Computed values

non-crystalline In–Ga–Zn oxide with [In]:[Ga]:[Zn] = 5:1:3, Zn atom (bonded to 4 O at 1.89 to 2.12 Å), quenched, defect-free, sample ID 5 by r2SCAN with semicore states (remark: such values missed their lab check; a learned potential made the glass; the sign means little, as η is near 1) => QCC C_Q for Zn-67 -23.7 MHz
orthorhombic Si2CN4 (#41), ruthenium on the carbon site (RuC) by HSE (remark: a charge may not be stable; a further charge may be stable; the carriers may be the host's own) => most positive stable charge state 2 e
amorphous In-Zn-O with In:Zn = 5:1, In atom (neighbours O at 2.05, 2.08, 2.15, 2.43 and 2.45 Å; H at 1.90 Å; nearest metal In at 3.13 Å; 1.9 Å from the defect) at an O vacancy holding one H (charge +1; as H on metal; the missing O was bonded to 4 In; nearest metals In at 2.0 Å, In at 2.3 Å, In at 2.5 Å, In at 2.9 Å and Zn at 3.4 Å) by r2SCAN ΔSCF (remark: not checked against measurements; a learned potential made the glass; without the cell's charged background, about 0.2 eV higher per unit of positive charge) => core-electron binding energy shift ΔCEBE of In 3d from the In mean in the defect-free film -0.10 eV
(111)-oriented TiN with one NH on every N site of the next growth layer, C atom (bonded to 3 H and O; one of 4 alike) of intact adsorbed Hf(OMe)4, coverage = 1.08/nm2 by r2SCAN ΔSCF on r2SCAN+rVV10 geometries (remark: its lab check passed, but had no case like this; an idealized termination; the hole is probably overscreened in this small cell) => C 1s BE (vs. E_F, one-point calibration to experiment) 286.28 eV
the aqueous reaction SiF3(N(CH3)(SiH3)) + H2O → SiH3(NHCH3) + SiF3(OH), undissociated molecules at 1 mol/L in pure water, no explicit solvent by DLPNO-CCSD(T)/CBS//B3LYP-D4 plus ωB97M-V/SMD solvation (remark: checked against only a few measurements) => Δ_rG(25 °C) -34.7 kJ/mol
initially bare Cu(111), then modified (added O: 9.1 per nm²), recoil ejection of O from the surface, kick along the outward normal to the O atom, which has 4 O-Cu bonds to the surface and lies 1.45 Å below the highest atom, 0.66 nm² cell at 0 K, one trajectory after a recoil of 7.426 eV by r2SCAN molecular dynamics => O height change z(57.93 fs) − z(0) 3.55 Å, O height change z(70.76 fs) − z(0) 4.01 Å, O height change z(86.72 fs) − z(0) 4.54 Å
Mo(PF3)6 adspecies on the Si termination of Mo5Si3(110) by detailed balance with unit sticking on optB88-vdW//rev-vdW-DF2 (remark: the same calculation in rev-vdW-DF2 missed its lab check on binding energies) => log10 of the rate constant for desorption in s⁻¹ at 200 °C 11.0, log10 of the rate constant for desorption in s⁻¹ at 300 °C 12.0, log10 of the rate constant for desorption in s⁻¹ at 400 °C 12.8
monoclinic HfO2 (P21/c), Lu on Hf's site next to Ta on Hf's site, charge -1, spin 1/2, about C1 symmetry, nucleus: Hf with 7 O at 2.06 to 2.25 Å, 3.43 Å from the atom with the most spin by HSE (remark: hardly checked against measurements for such a metal; the isotropic part lacks core polarization) => principal component of A(¹⁷⁷Hf) with the smallest absolute value 10.6 MHz, ¹⁷⁷Hf HFC principal value A_ii (second largest in magnitude) 10.9 MHz, ¹⁷⁷Hf principal hyperfine coupling constant (largest in magnitude) 11.6 MHz
extra hydrogen atom in an interstitial position near the boundary between HfO2 (amorphous) and WSe2 (monolayer), 5.3 Å from interface 1 in a-HfO2, bonded to 1 O for q = +1 and to 3 Hf for q = -1 by HSE06+D3(BJ) (remark: one site in one model; one charge is only metastable; this method missed its lab check; includes rebonding) => optical charge transition level from 0 to -1 with respect to the VBM of single-layer WSe2, positive upward 1.94 eV, reorganisation energy released in charge state -1 after vertical charge transition from 0 2.19 eV, ΔQ (0/-1) 14.5 amu^½ Å
β-Ga2O3, platinum on the gallium site (PtGa), charge 0, spin 1/2, on the Ga site with 6 O at a mean 2.00 Å, about C1 symmetry, nucleus: Ga with 6 O at 1.93 to 2.13 Å, 3.13 Å from the atom with the most spin by PBEsol on HSE06 geometries (remark: the isotropic part lacks core polarization) => ⁶⁹Ga isotropic hyperfine coupling -16.5 MHz, axial hyperfine coupling constant b of ⁶⁹Ga (with A∥ = a + 2b) 0.23 MHz
transition state of the gas-phase protolysis Ru(C2H5)Cp(CO)2 + CH3CH2OH → Ru(CH3CH2O)Cp(CO)2 + C2H6, on the singlet potential energy surface by ωB97X-D3(BJ) => breaking Ru–C bond length 2.36 Å, Mayer bond order of the scissile ruthenium–carbon bond 0.48, breaking H–O bond length 1.37 Å, Mayer bond order of the scissile hydrogen–oxygen bond 0.29, distance between the Ru and O atoms of the bond being made 2.17 Å, Mayer bond order of the incipient Ru···O bond 0.38
Ga on Si's site near the interface of SiO2 on the polar faces of GaN, 3.5 Å into the amorphous SiO2 from interface 1, the Ga face, (0001), of GaN against SiO2, at a site bonded to 4 O, Fermi level at the VBM of GaN, against α-Ga and Si by r²SCAN (remark: one site in one model; not checked against measurements) => formation energy for a defect charge of 0 5.73 eV, formation energy for a defect charge of -1 5.87 eV
zinc substituting for hafnium near the interface of amorphous HfO2 on amorphous In3GaZn2O8, 0.9 Å from interface 2 into the amorphous HfO2 layer, 8 O neighbours, Fermi level at the valence-band maximum of amorphous In3GaZn2O8, elemental references hcp Zn and hcp Hf by r²SCAN (remark: one site in one model; includes a wider rearrangement of the stack; not checked against measurements) => formation energy for a defect charge of +1 9.08 eV, formation energy for a defect charge of 0 9.23 eV
the reaction HCHO* → HCO* + H* on Al-terminated D023-ZrAl3(110) by optB88-vdW//rev-vdW-DF2 (remark: the same calculation in rev-vdW-DF2 missed its lab check) => barrier height from the adsorbed reactant to the transition state 1.15 eV, E_a,app (from the gas-phase reactant) -0.78 eV
TS2 structure on the Hf–O cleavage pathway of Hf(OH)3-OHf(OH)3 (a molecular model of HfO2) reacting with HF in water, 6 further explicit waters, etchant at 1 mol/L, a path on which the metal first binds the new group; at this point: Hf-O breaks by B3LYP-D4/C-PCM => Hf(central)–O(leaving) bond length 2.962 Å, magnitude of the imaginary wavenumber 78 cm^-1
zinc-blende ZnS(110), with one H2S for each top Zn, a third of them split into SH and H, band of the S-H stretch of weakly hydrogen-bonded SH2 bonded to Zn (one mode per cell) at the reacting site after the step S-H* + HfCl4 → S-HfCl3* + HCl, 1.2 nm² cell by GGA-PBEsol (remark: not checked against measurements; the product may have lower forms) => IR intensity per cell from the dynamic dipole normal to the surface 2.4 km/mol
O vacancy with added N near the amorphous Al2O3/amorphous InGaZnO4 interface, in the amorphous Al2O3, 1.2 Å away from interface 1 by r²SCAN (remark: one site in one model; one charge is only metastable; the glass itself may hold the carrier; the passivant doesn't stay bonded at the defect; includes a wider rearrangement of the stack; an unsure charge correction; the same calculation in HSE06 missed its lab check) => ε(+5/+3) − E_VBM, a-InGaZnO4 0.30 eV
quartz (SiO2) (#154), copper–zirconium defect pair (Cu(i)–Zr(Si)), charge +2, spin 1/2, about C1 symmetry, nucleus: O with 2 Si at 1.64 to 1.66 Å and 1 Cu at 2.28 Å, 2.28 Å from the atom with the most spin by PBEsol on HSE06 geometries => ¹⁷O isotropic hyperfine coupling constant -16.2 MHz, anisotropic part b of the ¹⁷O hyperfine interaction (A∥ = a_iso + 2b) -7.51 MHz, quadrupolar coupling constant χ of oxygen-17 -4.32 MHz, net unpaired spin inside the atomic Voronoi polyhedron 0.042 electrons
vacuum-separated ZrO2 (010) slab containing 6 cation planes and constructed from the non-centrosymmetric orthorhombic structure (space group Pca2_1), c as polar axis, both surfaces N-substituted, each with 1 × 2 N replacing 1 × 3 O per 27 Å² by HSE06 on r2SCAN+rVV10 geometries (remark: not checked against measurements; the bare film is only metastable) => E_sub per 2 N replacing 3 O (bare film reference, NH3 source, H2O by-product, negative if favorable) 4.485 eV, change in ionization potential relative to the bare film (from the bulk VBM, averaged over both surfaces) -1.78 eV
theta-Al2O3, hydrogen–hydrogen defect pair (H(i)–H(i)), charge -1, spin 1/2, about C1 symmetry, nucleus: O with 1 H at 1.50 Å and 3 Al at 1.84 to 1.92 Å, 1.5 Å from the atom with the most spin by HSE (remark: this charge is never the stable one) => p-orbital spin population in the atom's PAW sphere 0.179 electrons
gas-phase ion-pair formation e⁻ + Mo(CO)(NH3) → Mo(NH3)⁻ (as loosely held pieces) + CO⁺ + e⁻ by r2SCAN-D4//ωB97X-D3(BJ) (remark: not checked against measurements) => thermodynamic energy threshold E_thr at 0 K 15.10 eV
the reaction TiF4(g) + 37/12 SiH3CH3(g) → TiSi2(s) + 1/3 SiF3CH3(g) + 3/4 SiF4(g) + 13/4 H2(g) + 11/4 CH4(g) by r2SCAN+rVV10//rev-vdW-DF2 (remark: this method missed its lab check, putting depositions too far uphill) => ΔE_el for the reaction -2.41 eV, reaction Gibbs energy at 200 °C with all gaseous species at partial pressures of 1 bar -3.55 eV, reaction Gibbs energy at 300 °C with all gaseous species at partial pressures of 1 bar -3.80 eV, reaction Gibbs energy at 400 °C with all gaseous species at partial pressures of 1 bar -4.05 eV
bare tetragonal SrTiO3(001), TiO2-ended, etch step *OH + *OH → *O + H2O(g) (H2O forming from OH and a neighbouring OH; once the site has reacted with 2 HCl), 1.21 nm² cell by rev-vdW-DF2//r2SCAN+rVV10 (remark: not checked against measurements; the initial surface may have a lower form) => ΔE‡ 0.76 eV, transition-state energy relative to the adsorbed products 0.12 eV
amorphous Ru60W15C25, melt-quenched by r2SCAN on PBEsol geometries (remark: some light atoms bonded to each other; a learned potential made the glass) => D(E_F) 0.68 states/(eV atom)